Computed values

crystal	symmetry	system	functional	remark	result
Al at the Σ5 (310)[001] symmetric tilt grain boundary in bcc W	-	substituting for W, 6.3 solute atoms per nm²	r²SCAN	the solute changed the boundary's structure	shortest Al-W distance 2.56 Å; shortest Al-Al distance 3.17 Å; expansion normal to the boundary, relative to the clean one -0.29 Å
SiH2I2(ad) → SiH2I(ad) + I(ad) on Co/Si-terminated CoSi(100) precovered with CO at 3.4 × 10¹⁴ cm⁻²	-	1.17 nm² cell	rev-vdW-DF2	-	Si-I distance in the transition state (breaking bond) 3.24 Å; magnitude of the transition state's imaginary frequency (rigid slab) 29 cm-1; net Bader charge on the adsorbate in the transition state -0.19 e; zero-point correction to the forward barrier 0.00 eV
added Cs atom in a-Si2N2O	-	charge +1, mean over cells	r²SCAN	a learned potential made the glass	Bader charge of Cs (at the transition state of migration) 0.78 e; net spin moment (at the transition state of migration) 0.0 μB; distance from Cs to its nearest atom (at the transition state of migration) 2.48 Å; strain energy of the glass (at the transition state of migration) 5.10 eV
cleavage of the Si-N bond in Si(NH2)(OH)2-NHSiH3 (Si3N4 cluster model) by aqueous HF in the presence of HCl	-	3 further explicit waters, etchant at 1 mol/L, its parts already together, associative path	r²SCAN-D4/SMD//B3LYP-D4	this method missed its lab check; in ωB97M-V/SMD it lies below a neighboring minimum, so is no barrier from that side	Gibbs energy of the second transition state relative to the separated reactants (H transfer, 25 °C) -57.4 kJ/mol
zinc-blende CdTe	F-43m	Ta on Cd's site, net spin 1 μB at charge +2 and 2 μB at charge +1	DD-r²SCAN	such values missed their lab check	emission width at 0 K (electron capture at charge +2) 0.15 eV; emission width at 0 K (hole capture at charge +1) 0.14 eV
Ta(110) with 0.8×10¹⁴ F/cm² on its terrace	-	etch step *TaOF + *F → TaOF2(g) (the Ta is an adatom, and takes F from the terrace), 1.23 nm² cell	r²SCAN+rVV10	not checked against measurements; a higher saddle may lie on the way; its electronic state is in doubt; the product is barely a minimum	reverse barrier (from the adsorbed products) 0.02 eV
the reaction N2H4* → 2 NH2* on Ru(0001) precovered with 5.9 C2H5 per nm²	-	1.02 nm² cell	optB88-vdW//rev-vdW-DF2	the same calculation in rev-vdW-DF2 missed its lab check on clean surfaces' barriers; any barrier to entering the layer is left out	energy of the transition state relative to the gas-phase reactant -0.26 eV
gaseous MnCp(CO)(NH3)	-	name: ammine(carbonyl)(cyclopentadienyl)manganese	G0W0@ωB97X-D3(BJ)//ωB97X-D3(BJ)	not checked against measurements; a ground state's spin is unsure	binding energy of occupied level 19 (counted from the highest, with levels of like energy grouped) 17.2 eV; binding energy of occupied level 20 (counted from the highest, with levels of like energy grouped) 17.7 eV; binding energy of occupied level 21 (counted from the highest, with levels of like energy grouped) 18.0 eV; binding energy of occupied level 22 (counted from the highest, with levels of like energy grouped) 22.1 eV; binding energy of occupied level 23 (counted from the highest, with levels of like energy grouped) 26.5 eV; binding energy of occupied level 24 (counted from the highest, with levels of like energy grouped) 29.2 eV
In2O3 (Ia-3) with Ta on 1.56% of the In sites (4.8×10²⁰ cm⁻³)	-	periodic array of neutral dopants, site beside 6 O, at the undoped r2SCAN lattice, site symmetry 2, no spin-orbit coupling	TASK on r²SCAN geometries	not checked against measurements; another form is close in energy, and other methods may prefer it	Fermi level above the conduction band edge (undoped host with as many electrons in rigid bands) 1.110 eV; density of states at the Fermi level (undoped host with as many electrons in rigid bands) 1.6e+21 per eV per cm³
an N vacancy near the interface of Si3N4 on GaN(1-100)	-	1.6 Å into the GaN from interface 2, at a site bonded to 4 Ga	HISS	one site in one model; one charge is only metastable; a charge may be bound only by the small cell; the same calculation in HSE06 missed its lab check	transition level above valence band of GaN (-2/-3) 4.37 eV
polar orthorhombic hafnium(IV) oxide	Pca2_1	titanium–hydrogen complex (Ti_{Hf}–H_{i}), charge +2, spin 1/2, about C1 symmetry, nucleus: Hf with 7 O at 2.03 to 2.23 Å, 3.17 Å from the atom with the most spin	HSE	hardly checked against measurements for such a metal; the electron may be partly the host's own; the isotropic part lacks core polarization	isotropic ¹⁷⁷Hf hyperfine coupling a -6.50 MHz; axial ¹⁷⁷Hf hyperfine coupling b (A∥ = a + 2b) -0.18 MHz
Al3 Ni2	P-3m1	silver on the nickel site (AgNi), rich limits set by the pure elements or spontaneous vacancies, ignoring other compounds	RPBE on r²SCAN geometries	not checked against measurements	solution energy (Ni-rich, Ag from bulk Ag) 1.68 eV; solution energy (Al-rich, Ag from bulk Ag) 0.19 eV